Computed values

Task: estimate the RPBE on rescaled PBEsol geometries result for the solute element Mn at the (0001)-oriented free surface of ruthenium (space group P6_3/mmc) (Mn adatom attached to the close-packed A step (square microfacet), one per 8.1 Å of step, unreconstructed vicinal (01-19) surface, alternating A and B steps, mean terrace width 10.5 Å).
Answer: local magnetic moment on Mn 3.6 Bohr magnetons

Task: estimate the RPBE on r2SCAN geometries result for Mn_N in Ti2CN (space group I4_1/amd) (ordered alloy).
Answer: local magnetic moment on Mn 0 Bohr magnetons